First-principles data

## gaseous BMe3, name: trimethylborane
r2SCAN-D4//ωB97X-D3(BJ) results
adiabatic ionization energy: 9.47 eV

## CH3I(a) → CH3(a) + I(a) on TiN(100)-N/Ti
optB88-vdW//rev-vdW-DF2 results
remark: the same calculation in rev-vdW-DF2 missed its lab check
activation barrier from the adsorbed reactant: 0.24 eV
energy of the transition state relative to the gas-phase reactant: -0.38 eV

## gaseous Al(MeCp)Me, name: methyl(methylcyclopentadienyl)aluminium
PBE0-D3(BJ)//ωB97X-D3(BJ) results
remark: not checked against measurements
vertical ionization energy: 6.04 eV
adiabatic ionization energy: 4.95 eV
vertical electron affinity: 0.18 eV
adiabatic electron affinity (the anion is rearranged): 0.90 eV
anion vertical detachment energy (the anion is rearranged): 1.82 eV

## substrate-free HfO2 film 8 cation layers thick, cut parallel to the (101) plane of the tetragonal P42/nmc crystal, hkl relative to a 3.6 Å × 3.6 Å × 5.2 Å cell, unpassivated
r2SCAN+rVV10 results
remark: not checked against measurements
surface energy (mean of both faces): 1.56 J/m2
energy relative to the bulk monoclinic (P21/c) phase: 399.4 meV per cation
energy of the crystal that it was cut from relative to the bulk monoclinic (P21/c) phase: 127.8 meV per cation
magnitude of the difference between its faces' vacuum levels: 0.00 eV

## non-crystalline In–Ga–Zn oxide with [In]:[Ga]:[Zn] = 5:1:3, Zn atom (bonded to 4 O; 3.23 Å from the defect) at an O vacancy holding one H (charge +1; as H on metal; the missing O was bonded to 1 Ga and 2 Zn; nearest metals Ga at 1.8 Å, Zn at 2.0 Å, Zn at 2.3 Å, Zn at 2.9 Å and Zn at 3.2 Å)
LAK on r2SCAN geometries results
remark: such values missed their lab check; a learned potential made the glass
quadrupole coupling C_Q of ⁶⁷Zn: 12.5 MHz

## SiH2Cl2 adsorbed on Ru/Si-terminated CsCl-type RuSi(110)
rev-vdW-DF2 results
remark: some starts fell apart, so it may be short-lived
shortest bond from adsorbate Si to surface Ru: 2.41 Å
shortest bond from adsorbate H to surface Ru: 1.68 Å
Cl-Si bond length within the adsorbate: 2.08 Å
longest Si-H bond length within the adsorbate: 1.83 Å

## HMe-amd adsorbed on Rh(111), HMe-amd: N,N'-dimethylacetamidine
detailed balance with unit sticking on r2SCAN+rVV10//rev-vdW-DF2 results
remark: the same calculation in rev-vdW-DF2 missed its lab check on binding energies; the slab's lower magnetic state isn't used
log10 of the desorption rate constant in s⁻¹ (200 °C): -4.9
log10 of the desorption rate constant in s⁻¹ (300 °C): -0.6
log10 of the desorption rate constant in s⁻¹ (400 °C): 2.4

## cubic Y2O3 (space group Ia-3), Nb substitutional on Y, 8a site, CN = 6 (O), d_avg = 2.28 Å
DD-RSH-CAM results
remark: this charge state isn't settled
distance from the Nb atom to its nearest neighbour, O (charge +2): 2.00 Å
displacement of the Nb atom from the lattice site (charge +2): 0.00 Å
distance from the Nb atom to its nearest neighbour, O (charge +1): 2.09 Å
displacement of the Nb atom from the lattice site (charge +1): 0.00 Å
distance from the Nb atom to its nearest neighbour, O (charge 0): 2.18 Å
displacement of the Nb atom from the lattice site (charge 0): 0.00 Å

## InGaZnO4 in the amorphous phase, O atom (neighbours Ga at 1.86 Å (which has 4 O), Zn at 1.97 Å (3 O), In at 2.06 Å (5 O); 2.23 Å from the defect) at an O vacancy (charge 0; the missing O was bonded to 2 Ga and 1 Zn; nearest metals In at 2.1 Å, Zn at 2.1 Å, Ga at 2.2 Å, Ga at 2.9 Å and In at 3.2 Å)
LAK on r2SCAN geometries results
remark: such values missed their lab check; a learned potential made the glass
quadrupole coupling C_Q of ¹⁷O: 5.23 MHz
field-gradient asymmetry η: 0.36

## one H substituting for O in amorphous In-Ga-Zn oxide (In:Ga:Zn = 2:3:1), mean value over the sites
DFT (r2SCAN) results
remark: a learned potential made the glass; not checked against measurements; the RPA puts such levels lower in energy; some of its traps are shallow in r2SCAN, and may ionise in a larger cell
transition level below conduction band (+1/-1): -0.79 eV
transition level below conduction band (+1/-1, after any downhill hop at each charge): -0.86 eV

## the reaction CH3CHCH2* → CH3CHCH* + H* on Al/Ni-terminated NiAl(110)
harmonic transition-state theory on RPBE//rev-vdW-DF2 results
remark: the reactant is unbound in this method, so this means little
log10 of the forward rate constant in s⁻¹ (200 °C): 4.1
log10 of the forward rate constant in s⁻¹ (300 °C): 5.6
log10 of the forward rate constant in s⁻¹ (400 °C): 6.6

## gas-phase reaction WOBr4 → WOBr3 + Br
PBE0-D3(BJ) results
bond dissociation enthalpy at 298 K: 208.7 kJ/mol
reaction entropy at 298 K and 1 bar: 158 J/(mol K)